{"formula": "TcRh4", "sg": "R-3m", "xc": "phonons alone in r2SCAN, at 300 K", "electronic mean free path ℓ at T = 300 K calculated with r²SCAN [nm]": 5.5}
{"formula": "rocksalt TaC", "xc": "phonons alone in r2SCAN, at 300 K", "electronic mean free path ℓ at T = 300 K calculated with r²SCAN [nm]": 3.7}
{"formula": "LaRhIn5", "sg": "P4/mmm", "xc": "phonons alone in r2SCAN, at 300 K", "electronic mean free path ℓ at T = 300 K calculated with r²SCAN [nm]": 13.8}
{"formula": "ZrNiBe4", "sg": "P-6m2", "xc": "phonons alone in r2SCAN, at 300 K", "electronic mean free path ℓ at T = 300 K calculated with r²SCAN [nm]": 6.5}